{"compound": "diffusion of the pair of substitutional Cl and a vacancy on Si sites along the (101) twin boundary in MnP-type NiSi", "method": "RPBE", "remark": "not checked against measurements", "segregation energy from the same defect in bulk NiSi (negative if bound) [eV]": -0.78}